Simulation summary

Calculations on oP10-chromium tetraboride with r2SCAN meta-GGA yield a hyperbolic window width ΔE of 0.00 eV, a CIE 1976 a,b chroma of 6, a CIE 1976 lightness (L*) of 72, a CIE a* of 3, a b* (yellowness/blueness) of -5 and a lowest plasma energy ħω_p over all polarisations of 1.28 eV. Calculations on Ir3Ga3Ge4 (iridium gallium germanide) (space group Im-3m, cubic) with r2SCAN meta-GGA yield a hyperbolic window width ΔE of 0.00 eV, a CIE 1976 a,b chroma of 10, a CIE 1976 lightness (L*) of 66, a CIE a* of 10, a b* (yellowness/blueness) of -1 and a lowest plasma energy ħω_p over all polarisations of 3.43 eV. With r2SCAN meta-GGA, we obtain for La2NiCu3Si4 (lanthanum nickel copper silicide) (space group P-4m2, tetragonal) a hyperbolic window width ΔE of 0.00 eV, a CIE 1976 a,b chroma of 2, a CIE 1976 lightness (L*) of 73, a CIE a* of 2, a b* (yellowness/blueness) of 1 and a lowest plasma energy ħω_p over all polarisations of 4.74 eV. With r2SCAN meta-GGA, we obtain for the Ca-La-Ir compound Ca3LaIr (space group Pm-3m, cubic) a hyperbolic window width ΔE of 0.00 eV, a CIE 1976 a,b chroma of 6, a CIE 1976 lightness (L*) of 77, a CIE a* of 0.00, a b* (yellowness/blueness) of -6 and a lowest plasma energy ħω_p over all polarisations of 2.33 eV. Calculations on U2V2C3 (space group C2/m) with r2SCAN meta-GGA yield a hyperbolic window width ΔE of 0.00 eV, a CIE 1976 a,b chroma of 4, a CIE 1976 lightness (L*) of 77, a CIE a* of 1, a b* (yellowness/blueness) of 4 and a lowest plasma energy ħω_p over all polarisations of 1.76 eV. With r2SCAN meta-GGA, we obtain for ordered Mg0.625Hg0.375 (space group P6_3/mcm, hexagonal) a hyperbolic window width ΔE of 0.00 eV, a CIE 1976 a,b chroma of 1, a CIE 1976 lightness (L*) of 91, a CIE a* of 0.00, a b* (yellowness/blueness) of -1 and a lowest plasma energy ħω_p over all polarisations of 5.15 eV. Calculations on SrY3Te4 (strontium yttrium telluride) (space group R3m, rhombohedral) with r2SCAN meta-GGA yield a hyperbolic window width ΔE of 0.00 eV, a CIE 1976 a,b chroma of 28, a CIE 1976 lightness (L*) of 47, a CIE a* of 28, a b* (yellowness/blueness) of 1 and a lowest plasma energy ħω_p over all polarisations of 2.27 eV. With r2SCAN meta-GGA, we obtain for ScTaN2 (scandium tantalum nitride) (space group P6_3/mmc, hexagonal) a hyperbolic window width ΔE of 0.00 eV, a CIE 1976 a,b chroma of 5, a CIE 1976 lightness (L*) of 76, a CIE a* of 1, a b* (yellowness/blueness) of -5 and a flat-surface absorptance averaged over the solar spectrum of 54 %. Calculations on RuO2 (ruthenium dioxide) (space group Pbcn, orthorhombic) with r²SCAN+rVV10 yield a hyperbolic window width ΔE of 0.00 eV, a CIE 1976 a,b chroma of 24, a CIE 1976 lightness (L*) of 66, a CIE a* of 16, a b* (yellowness/blueness) of 17 and a flat-surface absorptance averaged over the solar spectrum of 51 %. With r2SCAN meta-GGA, we obtain for the Rh-Pd-Al compound RhPdAl2 (space group Fm-3m, cubic) a hyperbolic window width ΔE of 0.00 eV, a CIE 1976 a,b chroma of 14, a CIE 1976 lightness (L*) of 70, a CIE a* of 9, a b* (yellowness/blueness) of 11 and a lowest plasma energy ħω_p over all polarisations of 6.86 eV. With r2SCAN meta-GGA, we obtain for the Cs-Au-Cd compound Cs2Au2Cd (space group Immm, orthorhombic) a hyperbolic window width ΔE of 0.54 eV, a CIE 1976 a,b chroma of 5, a CIE 1976 lightness (L*) of 71, a CIE a* of -3, a b* (yellowness/blueness) of 4 and a lowest plasma energy ħω_p over all polarisations of 1.86 eV. Calculations on BaMg2Ag4 (space group I4/mmm) with r2SCAN meta-GGA yield a hyperbolic window width ΔE of 0.00 eV, a CIE 1976 a,b chroma of 8, a CIE 1976 lightness (L*) of 86, a CIE a* of 6, a b* (yellowness/blueness) of 5 and a lowest plasma energy ħω_p over all polarisations of 3.98 eV. With r²SCAN+rVV10, we obtain for ordered HgSe0.8S0.2 (space group R3m, rhombohedral) a hyperbolic window width ΔE of 0.00 eV, a CIE 1976 a,b chroma of 4, a CIE 1976 lightness (L*) of 64, a CIE a* of -4, a b* (yellowness/blueness) of 1 and a flat-surface absorptance averaged over the solar spectrum of 70 %. Calculations on Na2PtIn (space group P63/mmc) with r2SCAN meta-GGA yield a hyperbolic window width ΔE of 0.00 eV, a CIE 1976 a,b chroma of 9, a CIE 1976 lightness (L*) of 80, a CIE a* of -2, a b* (yellowness/blueness) of 9 and a lowest plasma energy ħω_p over all polarisations of 4.37 eV. Calculations on Li2PdSn (space group F-43m) with r2SCAN meta-GGA yield a hyperbolic window width ΔE of 0.00 eV, a CIE 1976 a,b chroma of 47, a CIE 1976 lightness (L*) of 92, a CIE a* of -8, a b* (yellowness/blueness) of 46 and a lowest plasma energy ħω_p over all polarisations of 7.32 eV. Calculations on AuHgIn (space group R-3m) with r2SCAN meta-GGA yield a hyperbolic window width ΔE of 0.00 eV, a CIE 1976 a,b chroma of 1, a CIE 1976 lightness (L*) of 92, a CIE a* of -1, a b* (yellowness/blueness) of -1 and a lowest plasma energy ħω_p over all polarisations of 7.10 eV. Calculations on La2AlI2 (lanthanum aluminum iodide) (space group P-3m1, trigonal) with r2SCAN meta-GGA yield a hyperbolic window width ΔE of 0.09 eV, a CIE 1976 a,b chroma of 10, a CIE 1976 lightness (L*) of 54, a CIE a* of -4, a b* (yellowness/blueness) of 9 and a lowest plasma energy ħω_p over all polarisations of 0.26 eV. With r2SCAN meta-GGA, we obtain for La8BiSe7 (lanthanum bismuth selenide) (space group Fm-3m, cubic) a hyperbolic window width ΔE of 0.00 eV, a CIE 1976 a,b chroma of 8, a CIE 1976 lightness (L*) of 53, a CIE a* of -7, a b* (yellowness/blueness) of -3 and a lowest plasma energy ħω_p over all polarisations of 3.04 eV. With r2SCAN meta-GGA, we obtain for Lu6SeS4 (space group C2/m, monoclinic) a hyperbolic window width ΔE of 0.00 eV, a CIE 1976 a,b chroma of 17, a CIE 1976 lightness (L*) of 81, a CIE a* of -3, a b* (yellowness/blueness) of 16 and a lowest plasma energy ħω_p over all polarisations of 2.52 eV. With r2SCAN meta-GGA, we obtain for ErSiS (space group P3m1, trigonal) a hyperbolic window width ΔE of 0.00 eV, a CIE 1976 a,b chroma of 26, a CIE 1976 lightness (L*) of 59, a CIE a* of 25, a b* (yellowness/blueness) of 7 and a lowest plasma energy ħω_p over all polarisations of 1.82 eV. With r2SCAN meta-GGA, we obtain for KSrLa3Te10 (potassium strontium lanthanum telluride) (space group I4mm, tetragonal) a hyperbolic window width ΔE of 1.78 eV, a CIE 1976 a,b chroma of 24, a CIE a* of 21, a b* (yellowness/blueness) of 11, a lowest plasma energy ħω_p over all polarisations of 0.13 eV and a flat-surface absorptance averaged over the solar spectrum of 47 %. Calculations on Ba2C6N (space group P-3m1, trigonal) with r2SCAN meta-GGA yield a hyperbolic window width ΔE of 0.64 eV, a CIE 1976 a,b chroma of 18, a CIE 1976 lightness (L*) of 45, a CIE a* of 16, a b* (yellowness/blueness) of -8 and a lowest plasma energy ħω_p over all polarisations of 1.71 eV. With r²SCAN+rVV10, we obtain for Ta9As (space group P4/nmm) a hyperbolic window width ΔE of 0.00 eV, a CIE 1976 a,b chroma of 2, a CIE 1976 lightness (L*) of 72, a CIE a* of 2, a b* (yellowness/blueness) of -1 and a lowest plasma energy ħω_p over all polarisations of 2.80 eV. Calculations on TiVSi4 (titanium vanadium silicide) (space group F222, orthorhombic) with r2SCAN meta-GGA yield a hyperbolic window width ΔE of 0.00 eV, a CIE 1976 a,b chroma of 4, a CIE 1976 lightness (L*) of 76, a CIE a* of 0.00, a b* (yellowness/blueness) of 4 and a lowest plasma energy ħω_p over all polarisations of 3.81 eV. Calculations on the Mg-Ag-Zn compound Mg6AgZn3 (space group P6_3mc, hexagonal) with r2SCAN meta-GGA yield a hyperbolic window width ΔE of 0.00 eV, a CIE 1976 a,b chroma of 1, a CIE 1976 lightness (L*) of 94, a CIE a* of -1, a b* (yellowness/blueness) of 1 and a lowest plasma energy ħω_p over all polarisations of 4.63 eV. With r2SCAN meta-GGA, we obtain for the Ca-Al compound CaAl3 (space group P6_3/mmc, hexagonal) a hyperbolic window width ΔE of 0.00 eV, a CIE 1976 a,b chroma of 1, a CIE 1976 lightness (L*) of 85, a CIE a* of -1, a b* (yellowness/blueness) of 0.0 and a lowest plasma energy ħω_p over all polarisations of 4.08 eV. Calculations on the Pt-Au-Ga compound PtAuGa4 (space group P4/mmm, tetragonal) with r2SCAN meta-GGA yield a hyperbolic window width ΔE of 0.00 eV, a CIE 1976 a,b chroma of 13, a CIE 1976 lightness (L*) of 81, a CIE a* of 10, a b* (yellowness/blueness) of 9 and a lowest plasma energy ħω_p over all polarisations of 7.44 eV. Calculations on Pb5Te2 (lead telluride) (space group R-3m, rhombohedral) with r2SCAN meta-GGA yield a hyperbolic window width ΔE of 0.00 eV, a CIE 1976 a,b chroma of 5, a CIE 1976 lightness (L*) of 86, a CIE a* of -5, a b* (yellowness/blueness) of 1 and a lowest plasma energy ħω_p over all polarisations of 2.10 eV. Calculations on GaSnSe (gallium tin selenide) (space group P-3m1, trigonal) with r2SCAN meta-GGA yield a hyperbolic window width ΔE of 0.19 eV, a CIE 1976 a,b chroma of 9, a CIE 1976 lightness (L*) of 77, a CIE a* of -3, a b* (yellowness/blueness) of 8 and a lowest plasma energy ħω_p over all polarisations of 2.86 eV. Calculations on the Ba-Ag compound BaAg3 (space group Pmma, orthorhombic) with r2SCAN meta-GGA yield a hyperbolic window width ΔE of 0.00 eV, a CIE 1976 a,b chroma of 3, a CIE 1976 lightness (L*) of 84, a CIE a* of -1, a b* (yellowness/blueness) of 2 and a lowest plasma energy ħω_p over all polarisations of 3.19 eV. With r2SCAN meta-GGA, we obtain for the Co-Ga compound CoGa3 (space group P4_2/mnm, tetragonal) a hyperbolic window width ΔE of 0.00 eV, a CIE 1976 a,b chroma of 3, a CIE 1976 lightness (L*) of 75, a CIE a* of 0.00, a b* (yellowness/blueness) of -3 and a lowest plasma energy ħω_p over all polarisations of 2.46 eV. With r2SCAN meta-GGA, we obtain for Zn2GaAl3 (space group Cmcm) a hyperbolic window width ΔE of 0.00 eV, a CIE 1976 a,b chroma of 0.0, a CIE 1976 lightness (L*) of 97, a CIE a* of 0.00, a b* (yellowness/blueness) of 0.0 and a lowest plasma energy ħω_p over all polarisations of 8.18 eV.